DFT results

Q: What does r2SCAN give for Au substituting for Cu in Cu3Pt (Pm-3m) (1 in 24) (remark: doubtful: it includes the strain energy of another functional's geometry)?
A: The substitution energy E$_{sub}$ is 0.30 eV.

Task: estimate the PBE result for a vanadium-for-Nb substitution in ordered Ta$_{0.5}$Nb$_{0.5}$C (P-6m2) (1 out of 8).
Answer: substitution energy E$_{sub}$ 0.35 eV

Task: estimate the LAK result for a Sn-for-Nb substitution in LaNbO$_{4}$ (lanthanum niobate) (I4$_{1}$/a) (1 out of 4) (remark: doubtful: it includes the strain energy of another functional's geometry).
Answer: substitution energy E$_{sub}$ 6.32 eV

Q: What does PBE give for a Hg-for-Al substitution in zinc-blende aluminum phosphide (1 out of 16) (remark: doubtful)?
A: The substitution energy E$_{sub}$ is 2.57 eV.

Task: estimate the PET-OMat-S (machine-learned potential) result for a Cr-for-Pt substitution (site 1 of 5) in ordered PtS$_{0.4}$Se$_{1.6}$ (P1) (1 out of 10) (remark: doubtful: it includes the strain energy of another functional's geometry).
Answer: substitution energy E$_{sub}$ -0.04 eV

Q: What does PET-OMat-S (machine-learned potential) give for a Bi-for-Mg substitution in cubic perovskite potassium magnesium fluoride (Pm-3m) (1 out of 7)?
A: The substitution energy E$_{sub}$ is 6.65 eV.

Task: estimate the PET-OMAD-S (machine-learned potential) result for Se substituting for C (site 3 of 3) in Hf2CN (C2) (1 in 9).
Answer: substitution energy E$_{sub}$ 2.66 eV

Task: estimate the PET-OMat-S (machine-learned potential) result for Sn substituting for In in InGa2AlO6 (R3) (1 in 4).
Answer: substitution energy E$_{sub}$ 0.97 eV

Q: What does PET-OMAD-S (machine-learned potential) give for W substituting for Mo (site 2 of 2) in MoN (P63/mmc) (1 in 16)?
A: The substitution energy E$_{sub}$ is 0.58 eV.

Q: What does LDA give for a Bi-for-Te substitution (site 2 of 2) in SnSTe (P3m1) (1 out of 8)?
A: The substitution energy E$_{sub}$ is 0.09 eV.

Q: What does PBE+D3(BJ) give for a Sb-for-Se substitution (site 3 of 4) in titanium tin selenide (TiSnSe$_{4}$) (P3m1) (1 out of 16) (remark: doubtful)?
A: The substitution energy E$_{sub}$ is 1.52 eV.

Task: estimate the SevenNet-l3i5 (machine-learned potential) result for Te substituting for Se in ZrTiCSe (R3m) (1 in 7).
Answer: substitution energy E$_{sub}$ 1.56 eV

Q: What does PBE+D3 give for a S-for-As substitution (site 3 of 3) in ordered AlAs$_{0.5}$Sb$_{0.5}$ (P1) (1 out of 6) (remark: doubtful: it includes the strain energy of another functional's geometry)?
A: The substitution energy E$_{sub}$ is 0.13 eV.

Q: What does MACE-MPA-0 (machine-learned potential) give for a Cu-for-Li substitution in lithium iron zinc arsenide (LiFe$_{2}$ZnAs$_{2}$) (P4mm) (1 out of 4)?
A: The substitution energy E$_{sub}$ is 1.02 eV.

Q: What does PBEsol give for Bi substituting for As in Al2PAs (R3m) (1 in 13)?
A: The substitution energy E$_{sub}$ is 1.60 eV.

Q: What does r2SCAN give for a Mn-for-vanadium substitution in vanadium tungsten nitride (VWN$_{2}$) (Imm2) (1 out of 8)?
A: The substitution energy E$_{sub}$ is 1.18 eV.

Q: What does LDA give for a P-for-Si substitution in Ge$_{2}$SiC (R3m) (1 out of 7)?
A: The substitution energy E$_{sub}$ is -0.23 eV.

Task: estimate the PBE+D3(BJ) result for an As-for-Sb substitution in Al$_{2}$Ga$_{2}$P$_{3}$Sb (R3m) (1 out of 4) (remark: doubtful: it includes the strain energy of another functional's geometry).
Answer: substitution energy E$_{sub}$ -1.05 eV

Task: estimate the RPBE result for Si substituting for N in AlIn3NSb3 (R3m) (under +1.2% of biaxial strain in the (0001) plane (on the ordered crystal's own axes), 1 in 4) (remark: doubtful: it includes the strain energy of another functional's geometry).
Answer: substitution energy E$_{sub}$ -0.03 eV

Q: What does PW91 give for Sn substituting for Sb (next to 1 Se and 5 Te) in a sheet of Bi2Sb2SeTe5 (1 in 4) (remark: doubtful: it includes the strain energy of another functional's geometry)?
A: The substitution energy E$_{sub}$ is 0.03 eV.

Task: estimate the PBEsol result for a Ga-for-Si substitution in GeSi$_{2}$C$_{2}$Sn (Cm) (1 out of 10).
Answer: substitution energy E$_{sub}$ 0.57 eV

Q: What does PET-OMAD-S (machine-learned potential) give for an In-for-Al substitution in CuPt-ordered Ga$_{0.5}$Al$_{0.5}$As (1 out of 7)?
A: The substitution energy E$_{sub}$ is 0.55 eV.

Q: What does PBE give for a Zn-for-Al substitution in indium gallium aluminum oxide (In$_{2}$GaAlO$_{6}$) (R3) (1 out of 4)?
A: The substitution energy E$_{sub}$ is 5.64 eV.

Task: estimate the PBE+D3(BJ) result for a Hg-for-Zn substitution in tin zinc telluride (SnZnTe$_{2}$) (R3m) (1 out of 7).
Answer: substitution energy E$_{sub}$ 0.58 eV

Task: estimate the PBE result for substitutional Zr in bcc niobium (1 out of 32).
Answer: substitution energy E$_{sub}$ 0.32 eV

Task: estimate the RPBE result for a N-for-C substitution (site 1 of 2) in zirconium aluminum carbide (Zr$_{5}$Al$_{2}$C$_{3}$) (C2/m) (1 out of 9) (remark: doubtful: it includes the strain energy of another functional's geometry).
Answer: substitution energy E$_{sub}$ -1.89 eV

Task: estimate the PBE result for a S-for-N substitution (site 4 of 4) in ordered Al$_{0.25}$Ga$_{0.75}$N (P3m1) (1 out of 16) (remark: doubtful: it includes the strain energy of another functional's geometry).
Answer: substitution energy E$_{sub}$ 2.36 eV

Q: What does PBEsol give for a Ga-for-Mg substitution (4-fold site) in AlMg$_{2}$N$_{2}$I (I-4m2) (1 out of 10)?
A: The substitution energy E$_{sub}$ is 2.08 eV.

Task: estimate the PBE result for a Cl-for-S substitution (site 2 of 8) in tantalum tungsten molybdenum sulfide (Ta$_{2}$WMoS$_{8}$) (P1) (1 out of 16) (remark: doubtful: it includes the strain energy of another functional's geometry).
Answer: substitution energy E$_{sub}$ -0.36 eV

Q: What does PBEsol give for an In-for-Mg substitution (site 3 of 3) in magnesium zinc oxide (Mg$_{2}$ZnO$_{3}$) (P-3m1) (1 out of 16)?
A: The substitution energy E$_{sub}$ is 4.67 eV.

Q: What does revTPSS give for a Hg-for-Ga substitution in Pt-Ga-Bi compound Pt$_{6}$GaBi (P4/mmm) (1 out of 4) (remark: doubtful: it includes the strain energy of another functional's geometry)?
A: The substitution energy E$_{sub}$ is 1.60 eV.

Q: What does PBE give for an In-for-Sn substitution in rutile tin dioxide (1 out of 8)?
A: The substitution energy E$_{sub}$ is 2.13 eV.